According to MACE-MPA-0 (machine-learned potential), a neutral Cr-on-Pd antisite (site 3 of 4) in ScCr2Pd9 (P4/mmm) (48-atom cell, from the pure elements) (remark: not the ground state) has a defect formation enthalpy ΔH$_{f}$ of 0.70 eV.
At the AM05 level, a neutral vacant aluminum site (site 3 of 4) in ordered Ga$_{0.125}$Al$_{0.875}$N (Fmm2) (48-atom supercell, elemental reference states) (remark: doubtful: it includes the strain energy of another functional's geometry) shows a defect formation enthalpy ΔH$_{f}$ of 8.15 eV.
According to r2SCAN meta-GGA, a neutral nickel-on-manganese antisite in MnFe$_{2}$PtNi$_{2}$ (Pmmm) (36-atom supercell, elemental reference states) (remark: doubtful) has a defect formation enthalpy ΔH$_{f}$ of 0.51 eV.
According to vdW-DF2, a neutral vacant tellurium site (next to 3 Cd and 1 Mg) in MgCd$_{2}$HgTe$_{4}$ (Pm) (32-atom supercell, elemental reference states) (remark: doubtful: it includes the strain energy of another functional's geometry) has a defect formation enthalpy ΔH$_{f}$ of 1.56 eV.
At the SevenNet-l3i5 (machine-learned potential) level, a neutral zinc-on-titanium antisite (next to 4 Ga and 8 Ti) in Ti$_{6}$ZnGa (P4/mmm) (32-atom supercell, elemental reference states) shows a defect formation enthalpy ΔH$_{f}$ of -0.02 eV.
According to MACE-MPA-0 (machine-learned potential), a neutral gold-on-yttrium antisite (4-fold site) in Y$_{5}$Rh$_{2}$Au (Fmmm) (32-atom supercell, elemental reference states) has a defect formation enthalpy ΔH$_{f}$ of -0.77 eV.
According to TM, a neutral gallium-on-rhodium antisite in VRh$_{2}$Ga (P4/mmm) (32-atom supercell, elemental reference states) (remark: doubtful: it includes the strain energy of another functional's geometry) has a defect formation enthalpy ΔH$_{f}$ of 0.95 eV.
According to HSE06 hybrid DFT, a neutral vacant copper site in AgCu$_{2}$Cl$_{4}$ (P$\bar{4}$2m) (28-atom supercell, elemental reference states) (remark: doubtful: it includes the strain energy of another functional's geometry) has a defect formation enthalpy ΔH$_{f}$ of 1.04 eV.
According to HSE06 hybrid DFT, a neutral Cs interstitial in CsLiCu2Br4 (I222) (32-atom cell, from the pure elements) (remark: doubtful: it includes the strain energy of another functional's geometry) has a defect formation enthalpy ΔH$_{f}$ of 0.70 eV.
According to PET-MAD-S 1.6 (machine-learned potential), a neutral Ta vacancy (11-fold site) in Ta5AlSi2 (I4/mcm) (32-atom cell, from the pure elements) has a defect formation enthalpy ΔH$_{f}$ of 3.51 eV.
According to rev-vdW-DF2, a neutral S vacancy (4-fold site) in MgTa2S4 (Imm2) (35-atom cell, from the pure elements) (remark: doubtful: it includes the strain energy of another functional's geometry) has a defect formation enthalpy ΔH$_{f}$ of 3.81 eV.
At the r2SCAN meta-GGA level, a neutral O vacancy (next to 3 Co and 1 Ti) in Co2TiO4 (Imma) (28-atom cell, from the pure elements) (remark: not the ground state) shows a defect formation enthalpy ΔH$_{f}$ of 4.63 eV.
At the r2SCAN meta-GGA level, a neutral vanadium-on-niobium antisite (next to 4 Mo and 4 Nb) in Nb$_{2}$VMo (F$\bar{4}$3m) (32-atom supercell, elemental reference states) shows a defect formation enthalpy ΔH$_{f}$ of 0.01 eV.
At the r2SCAN meta-GGA level, a neutral vacant hafnium site in Hf$_{2}$TaNbC$_{4}$ (I4/mmm) (32-atom supercell, elemental reference states) shows a defect formation enthalpy ΔH$_{f}$ of 6.87 eV.
According to DFT-LDA, a neutral Y-on-V antisite in YVN2 (P63/mmc) (32-atom cell, from the pure elements) (remark: doubtful: it includes the strain energy of another functional's geometry) has a defect formation enthalpy ΔH$_{f}$ of -0.16 eV.
At the HSE06 hybrid DFT level, a neutral vacant magnesium site (next to 3 Rh) in Ba$_{4}$Mg$_{2}$RhCu (P$\bar{6}$m2) (32-atom supercell, elemental reference states) (remark: doubtful: it includes the strain energy of another functional's geometry) shows a defect formation enthalpy ΔH$_{f}$ of 0.83 eV.
At the r2SCAN+SOC level, a neutral Y interstitial in Y2Pt3CuGa4 (P-4m2) (30-atom cell, from the pure elements) (remark: doubtful: it includes the strain energy of another functional's geometry) shows a defect formation enthalpy ΔH$_{f}$ of 1.50 eV.
According to DFT (PBEsol), a neutral Ga-on-Ir antisite (site 1 of 2) in Sc5Ir4Ga (P4/mmm) (40-atom cell, from the pure elements) has a defect formation enthalpy ΔH$_{f}$ of 0.74 eV.
At the SCAN+rVV10 level, a neutral Al-on-Au antisite in Au2AgAl (P4/mmm) (32-atom cell, from the pure elements) (remark: doubtful: it includes the strain energy of another functional's geometry) shows a defect formation enthalpy ΔH$_{f}$ of 0.30 eV.
According to DFT (PBEsol), a neutral tellurium-on-sulfur antisite (site 3 of 3) in a sheet of ordered HfS$_{1.5}$Te$_{0.5}$ (36-atom supercell, elemental reference states) has a defect formation enthalpy ΔH$_{f}$ of 1.32 eV.
According to r2SCAN meta-GGA, a neutral tin-on-copper antisite (site 1 of 4) in PdAu$_{2}$Cu$_{4}$Sn$_{5}$ (P3m1) (36-atom supercell, elemental reference states) (remark: doubtful) has a defect formation enthalpy ΔH$_{f}$ of 1.13 eV.
According to r2SCAN+SOC, neutral helium at an interstitial site in YLuS$_{3}$ (Cmcm) (30-atom supercell, elemental reference states) (remark: doubtful: it includes the strain energy of another functional's geometry) has a defect formation enthalpy ΔH$_{f}$ of 1.26 eV.
According to DFT (PBEsol), a neutral vacant tellurium site in Pd$_{4}$Ag$_{3}$Te (I4/mmm) (32-atom supercell, elemental reference states) has a defect formation enthalpy ΔH$_{f}$ of 2.31 eV.
According to DFT (PBEsol), a neutral C interstitial in Sc3HfAl8 (P3m1) (36-atom cell, from the pure elements) has a defect formation enthalpy ΔH$_{f}$ of 1.51 eV.
According to HSE06 hybrid DFT, a neutral calcium-on-tin antisite (13-fold site) in Ca$_{2}$Au$_{3}$Sn$_{2}$ (C2/m) (42-atom supercell, elemental reference states) (remark: doubtful: it includes the strain energy of another functional's geometry) has a defect formation enthalpy ΔH$_{f}$ of -0.28 eV.
At the r2SCAN+SOC level, a neutral vacant platinum site (6-fold site) in Sr$_{3}$Pt$_{7}$Au$_{2}$ (C2/m) (36-atom supercell, elemental reference states) (remark: doubtful: it includes the strain energy of another functional's geometry) shows a defect formation enthalpy ΔH$_{f}$ of 1.95 eV.
At the r2SCAN meta-GGA level, a neutral Ni vacancy (site 2 of 2) in RuNi3Si8 (Fmmm) (24-atom cell, from the pure elements) shows a defect formation enthalpy ΔH$_{f}$ of 2.47 eV.
According to r2SCAN meta-GGA, a neutral vacant rubidium site (site 1 of 2) in Rb$_{2}$Mo$_{3}$As$_{3}$ (P$\bar{6}$m2) (32-atom supercell, elemental reference states) (remark: doubtful) has a defect formation enthalpy ΔH$_{f}$ of 1.85 eV.
According to SevenNet-0 (machine-learned potential), a neutral B vacancy (site 3 of 4) in GaB4P5 (R3m) (40-atom cell, from the pure elements) has a defect formation enthalpy ΔH$_{f}$ of 2.12 eV.
According to HSE06 hybrid DFT, a neutral manganese-on-hafnium antisite (14-fold site) in Hf$_{6}$MnAs$_{2}$ (P31m) (27-atom supercell, elemental reference states) (remark: doubtful: it includes the strain energy of another functional's geometry) has a defect formation enthalpy ΔH$_{f}$ of 1.12 eV.
At the PET-OMAD-S (machine-learned potential) level, a neutral vacant aluminum site (next to 6 Al, 7 Cu and 1 Zr) in ZrCu$_{7}$Al$_{5}$ (C2) (26-atom supercell, elemental reference states) shows a defect formation enthalpy ΔH$_{f}$ of 2.02 eV.
At the r2SCAN meta-GGA level, a neutral vacant copper site in Sc$_{4}$PdCu$_{2}$Ga (R$\bar{3}$m) (32-atom supercell, elemental reference states) shows a defect formation enthalpy ΔH$_{f}$ of 0.99 eV.